Calculated properties

## gas-phase ligand exchange SiH2Br2 + SiH4 → 2 SiH3Br
transition-state theory with Eckart tunneling on PW6B95-D3(BJ)//ωB97X-D3(BJ) results
remark: not checked against measurements
log10 of the rate constant in cm³ molecule⁻¹ s⁻¹ (100 °C, high-pressure limit): -35.5
log10 of the rate constant in cm³ molecule⁻¹ s⁻¹ (200 °C, high-pressure limit): -30.7
log10 of the rate constant in cm³ molecule⁻¹ s⁻¹ (300 °C, high-pressure limit): -27.5
log10 of the rate constant in cm³ molecule⁻¹ s⁻¹ (400 °C, high-pressure limit): -25.2

## amorphous 3:2:1 indium-gallium-zinc oxide, O atom (bonded to 1 In, 1 Ga and 1 Zn; 3.52 Å from the defect) at an O vacancy holding one H (charge +1; as H on metal; the missing O was bonded to 3 In; nearest metals In at 2.0 Å, In at 2.5 Å, In at 3.2 Å, In at 3.3 Å and Ga at 3.5 Å)
r2SCAN meta-GGA results
remark: such values missed their lab check; a learned potential made the glass
quadrupole coupling C_Q of ¹⁷O: 4.91 MHz
field-gradient asymmetry η: 0.27

## amorphous 4:1:1 indium-gallium-zinc oxide, In atom (neighbours O at 2.08, 2.10, 2.14, 2.17 and 2.21 Å; nearest metal Zn at 3.16 Å; 2.41 Å from the defect) at an O vacancy (charge +2; the missing O was bonded to 2 In and 1 Ga; nearest metals Ga at 2.2 Å, In at 2.3 Å, In at 2.4 Å, Zn at 3.0 Å and In at 3.0 Å)
HSE06 on r²SCAN geometries results
remark: such values missed their lab check, which had only other elements; a learned potential made the glass; includes a lasting rearrangement of the glass
quadrupole coupling C_Q of ¹¹⁵In: 269 MHz
field-gradient asymmetry η: 0.55

## anatase TiO2 supercell of 16 formula units with 1 Lu and 1 Ta substituting for Ti, lowest in energy of the configurations tested, no applied stress, space group Pm
DD-PBE0 on r²SCAN+rVV10 geometries results
remark: not checked against measurements; 4f levels left out
calculated band gap: 3.58 eV

## aluminum nitride (AlN), nearest-neighbor S_N–B_Al pair, charge 0, spin 1/2, about Cs symmetry, nucleus: B with 3 N at 1.60 to 1.61 Å, part of the defect and with the most spin
HSE06 hybrid DFT results
remark: this charge is never the stable one
quadrupole coupling eQVzz/h of ¹¹B: 0.12 MHz
net spin on the atom (in its Voronoi cell): 0.472 electrons
net s spin on the atom (in its PAW sphere): 0.028 electrons
net p spin on the atom (in its PAW sphere): 0.239 electrons

## pristine β-Si3N4(10-10), surface Si atom (bonded to 3 N, and to C of the adsorbate; 0.5 Å above the adsorbate-free surface's top heavy atom; one of 2 alike) beside reacted AlMe3 (split into CH3Al (on N) and 2 × CH3 (on Si)), surface coverage 0.76 nm⁻²
r²SCAN ΔSCF on r²SCAN+rVV10 geometries results
remark: its lab check passed, but had no case like this; other products may be lower
core-level Si 2p3/2 binding energy (from the vacuum level of the adsorbate-free surface, calibrated to one measured line): 107.52 eV
core-level Si 2p3/2 binding-energy shift (relative to the substrate's own line): 0.13 eV
initial-state part of the Si 2p3/2 shift (relative to the substrate's own line): -0.04 eV
final-state (screening) part of the Si 2p3/2 shift (relative to the substrate's own line): 0.17 eV

## a 2-atom W cluster on bare hexagonal La2O3(0001), unreacted with the surface
rev-vdW-DF2 results
remark: the same calculation in r2SCAN+rVV10 missed its lab check
energy of the heaped or upright form less the flat-lying form: 2.00 eV

## amorphous In2O3, O atom (bonded to 3 In; to 4 In without the defect; 3.65 Å from the defect) at an O vacancy holding two H (charge +2; as one H on metal and a hydroxyl; the missing O was bonded to 4 In; nearest metals In at 2.0 Å, In at 2.3 Å, In at 2.4 Å, In at 2.9 Å and In at 4.0 Å)
r2SCAN meta-GGA results
remark: such values missed their lab check; a learned potential made the glass; the sign means little, as η is near 1
quadrupole coupling C_Q of ¹⁷O: -4.55 MHz
field-gradient asymmetry η: 0.99

## gaseous MnH(CO)4, name: tetracarbonylhydridomanganese
CCSD(T)//ωB97X-D3(BJ) results
remark: not checked against measurements; a large triples correction; a ground state's spin is unsure
adiabatic ionization energy: 8.32 eV

## otherwise clean AlSb(110), reaction H2(g) + Cl* → H* + HCl(g) (exchange with a surface group; the molecule's H atom bonds to the surface group's Cl atom, and the rest of the molecule stays on the surface) at a surface Al atom, a neighbouring Sb bears H, 1.61 nm² cell
transition-state theory on ωB97M-V//r²SCAN+rVV10 results
remark: not checked against measurements
log10 of the rate of crossing the barrier in s⁻¹ (from the gas at 1 Torr, per free site, 400 °C): -10.4
log10 of the rate of crossing the barrier in s⁻¹ (from the gas at 1 Torr, per free site, 550 °C): -7.7
log10 of the rate of crossing the barrier in s⁻¹ (from the gas at 1 Torr, per free site, 700 °C): -5.9

## gas-phase addition pathway from WO2Cl2 + H2S to WO(OH)(SH)Cl2
PBE0-D3(BJ)//ωB97X-D3(BJ) results
remark: not checked against measurements
activation enthalpy at 298 K (from separated reactants, singlet path): 50.6 kJ/mol

## α-Ga2O3 (R-3c) with Sn on 1.56% of the Ga sites (6.5×10²⁰ cm⁻³), periodic array of neutral dopants, at the undoped r2SCAN lattice, no spin-orbit coupling
TASK on r²SCAN geometries results
remark: the same calculation in HSE06 missed its lab check
Fermi level above the valence band edge: 5.305 eV
optical effective mass of the electrons: 0.396 m_e
unscreened plasma energy: 1.50 eV

## N on O's site near the interface of amorphous HfO2 on amorphous InGa3Zn2O8, 2.3 Å into the amorphous InGa3Zn2O8 from interface 1, at a site bonded to 2 Ga + 1 In
r2SCAN meta-GGA results
remark: one site in one model; the glass itself may hold the carrier; includes a wider rearrangement of the stack; not converged with the cell's size; the same calculation in HSE06 missed its lab check
transition level above valence band of amorphous InGa3Zn2O8 (+1/0): 1.21 eV
transition level above valence band of amorphous InGa3Zn2O8 (0/-1): 1.56 eV

## the gas-phase insertion Pt(CH3)3Cp + SiF2 → Pt(SiF2CH3)(CH3)2Cp
ωB97X-D3(BJ) results
Hirshfeld charge on the Pt in the product: 0.40 e
Hirshfeld charge on the Si in the product: 0.36 e

## amorphous 1:3:6 indium-gallium-zinc oxide, Zn atom (bonded to 4 O at 1.92 to 2.04 Å), melt-quench model no. 8, without defects
r2SCAN meta-GGA results
remark: such values missed their lab check; a learned potential made the glass
quadrupole coupling C_Q of ⁶⁷Zn: -17.3 MHz
field-gradient asymmetry η: 0.72

## (2×2) phase of fcc-site O on Ir(111) at 1/4 ML coverage, N atom (bonded to H and 2 C, and to Ir of the surface) of intact adsorbed HNEtMe, surface coverage 0.98 nm⁻²
RPBE ΔSCF on r²SCAN+rVV10 geometries results
remark: not checked against measurements
core-level N 1s binding-energy shift (relative to N bonded to H and 2 C in gaseous HNEtMe, after adding the adsorbate-free surface's work function): 0.59 eV

## clean GaP(110), reaction PH2C(CH3)3(g) → PHC(CH3)3* + H* (dissociative adsorption; PHC(CH3)3 goes to the Ga atom and H to the P atom) at two bonded surface atoms (bare Ga and bare P), 1.25 nm² cell
r²SCAN+rVV10 results
remark: its k-points omit Γ, so the gap may be too wide
highest occupied level of the slab (before the step, relative to vacuum): -5.79 eV
lowest unoccupied level of the slab (before the step, relative to vacuum): -3.92 eV

## HfZrO4 (Pc), Fe on Hf's site, net spin 4 μB at charge +2 and 5 μB at charge +1, in a metastable form at charge +2
DD-r²SCAN results
remark: the same atoms are lower as another defect; may be a broken-symmetry spin state; the spin is unsure; the host itself traps this carrier about as well
transition level above valence band (+2/+1): 0.77 eV
transition level below conduction band (+2/+1): 5.56 eV

## shorted FeCAP made of (001)-oriented Pca21 Hf0.5Zr0.5O2 and W(110) electrodes, 8 cation planes thick, ordered alloy, bcc W strained to fit the film, abrupt single-domain model, polarization counted from cubic fluorite, with 1 O added for each outermost cation at its top interface, polarized away from the top interface
PBEsol on r²SCAN+rVV10 geometries results
remark: not checked against measurements
out-of-plane electric field in the film (negative if it opposes the polarization): 0.2 MV/cm

## gallium antimonide (GaSb), nearest-neighbor H_i–Ga_Sb pair, charge -1, Cs but nearly C3v symmetry, atom: the defect's H, with 2 Ga as neighbours
r2SCAN meta-GGA results
on-site force constant (stiffest axis, with all other atoms held): 14.5 eV/Å²
on-site force constant (middle axis, with all other atoms held): 0.28 eV/Å²
on-site force constant (softest axis, with all other atoms held): 0.27 eV/Å²
harmonic zero-point energy with H less that with D: 45 meV

## transition state of the gas-phase ligand exchange Cu(acac)2 + Al(CH3)3 → Cu(acac)(CH3) + Al(acac)(CH3)2, doublet path; acac: acetylacetonate
ωB97X-D3(BJ) results
net spin population on the first reactant's atoms: 0.84

## aqueous scission of the Si-Si bond in Si(OH)2-Si by water, assisted by NH3, on the edge of a 10-atom silicon cage terminated with H, a cluster model of Si (100), 3 additional explicit water molecules, 1 M etchant, associative mechanism
ωB97M-V/SMD//B3LYP-D4 results
remark: this method missed its lab check; the change with temperature is unreliable
Gibbs energy barrier at 80 °C (largest rise from the reactants or any minimum reached first): 59.1 kJ/mol
log10 of the Eyring rate per bond in s⁻¹ (80 °C, 1 mol/L of etchant): 4.1

## cubic Y2O3 (Ia-3), Zn on Y's site, on the Y site with 6 O neighbours at a mean 2.28 Å, net spin 3 μB at charge +2 and 2 μB at charge +1, in a metastable form at charge +2
HSE06 hybrid DFT results
remark: the same atoms are lower as another defect; the host itself traps this carrier about as well
transition level above valence band (+2/+1): 0.02 eV
transition level below conduction band (+2/+1): 5.64 eV

## a-In-Ga-O (cation ratio In:Ga = 2:1), O atom (bonded to 2 In and 1 Ga; to 3 In and 1 Ga without the defect; 3.46 Å from the defect) at an O vacancy holding one H (charge -1; as H on metal; the missing O was bonded to 2 In and 1 Ga; nearest metals Ga at 1.5 Å, In at 2.0 Å, In at 2.6 Å, In at 3.2 Å and Ga at 3.2 Å)
LAK on r²SCAN geometries results
remark: such values missed their lab check; a learned potential made the glass; it may ionize in a larger cell; metals trap two of the electrons, and in HSE06 such forms are almost never as stable as charge +1
quadrupole coupling C_Q of ¹⁷O: 3.37 MHz

## O vacancy with added NH near the a-Al2O3/a-SiO2 interface, depth in a-Al2O3 = 1.2 Å, relative to interface 1
r2SCAN meta-GGA results
remark: one site in one model; the passivant doesn't stay bonded at the defect; not checked against measurements
binding energy (positive if bound) relative to a free NH radical (charge +1 before and after): 4.74 eV

## gaseous MoCl4(NCMe), name: (acetonitrile)tetrachloromolybdenum
binary-encounter-Bethe (BEB) theory on G0W0 levels//ωB97X-D3(BJ) results
remark: not checked against measurements
total electron-impact ionization cross section at 10 eV: 0.226 Å²
total electron-impact ionization cross section at 12 eV: 1.07 Å²
total electron-impact ionization cross section at 15 eV: 4.60 Å²
total electron-impact ionization cross section at 20 eV: 10.7 Å²
total electron-impact ionization cross section at 30 eV: 18.8 Å²
total electron-impact ionization cross section at 50 eV: 25.0 Å²

## an O vacancy with 2 N in place of 2 O beside it near the interface of orthorhombic HfO2(100) on amorphous SiO2, 0.3 Å into the orthorhombic HfO2 from interface 1
HISS results
remark: one site in one model; the defect moves or rebonds away from this site; includes a wider rearrangement of the stack; not checked against measurements
passivation reaction energy (negative if exothermic) exchanging atoms with N2 molecules and O2 molecules (Fermi level at mid-gap of orthorhombic HfO2): 5.89 eV

## antimony telluride (Sb2Te3), recoil event initiated on the tellurium sublattice, tetradymite structure, recoiling atom with 3 Sb bonds, 140-atom supercell, 0 K, at the r2SCAN+rVV10 lattice, PKA moving along [0.93 -1 0.07 0.06], 19° from the nearest bond, trajectory line 1.0 Å from the Sb atom 2.8 Å ahead
r²SCAN molecular dynamics results
farthest excursion of the struck atom (after a recoil of 6.91 eV): 1.38 Å
farthest excursion of the struck atom (after a recoil of 9.95 eV): 1.91 Å
farthest excursion of the struck atom (after a recoil of 14.3 eV): 2.99 Å
farthest excursion of the struck atom (after a recoil of 17.2 eV): 3.39 Å
farthest excursion of the struck atom (after a recoil of 18.8 eV): 4.49 Å
farthest excursion of the struck atom (after a recoil of 20.6 eV): 5.40 Å

## single Si vacancy in the near-interface region of Si3N4 on (001)-oriented Si, 3.8 Å into the Si from interface 1, at a site bonded to 4 Si
r2SCAN meta-GGA results
remark: one site in one model; the defect moves or rebonds away from this site; includes a wider rearrangement of the stack; the carrier is trapped on other atoms nearby; its rebonding leaves an atom further out short of a bond; not converged with the cell's size; the same calculation in HSE06 missed its lab check
transition level above valence band of Si (0/-1): 0.37 eV

## gaseous MoH2(EtCp)I
PBE0-D3(BJ)//ωB97X-D3(BJ) results
energy of the triplet relative to the singlet: 28.8 kJ/mol

## reaction TiCpCl3* → TiCpCl2* + Cl* on Al-terminated Al3Ti(110) precovered with 2.9 CH3CH(CH2)CH3 per nm², surface cell area 1.4 nm²
optB88-vdW//rev-vdW-DF2 results
remark: the same calculation in rev-vdW-DF2 missed its lab check on clean surfaces' barriers; the layer rearranges into a higher form than its reference, and a lower one may exist; the search may have missed a lower arrangement of the layer; it binds differently on the clean surface
energy of the transition state less that on the clean surface, both relative to the gas: 0.11 eV

## β-ZrF4(100) decorated with a single ZrF4 unit, reaction Zr* + 4 F* + 2 N2H4(g) → ZrF4(N2H4)2(g) at the added Zr atom (originally bonded to 6 F), 1.54 nm² surface cell
RPBE//r²SCAN+rVV10 results
remark: not checked against measurements
overall reaction energy per atom removed: -1.43 eV